Calculated properties

With r2SCAN, we obtain for Hf3Zr3GaBi2 in P-62m a density of electronic states g(E) within roughly 0.4 eV on either side of the Fermi level of 0.390 states/eV per atom, a modulus of rigidity (Hill average) of 59.15 GPa, a polycrystalline Young's modulus (Hill) of 151.0 GPa, a C11 of 200.1 GPa, a C12 of 81.52 GPa and a C13 of 76.06 GPa.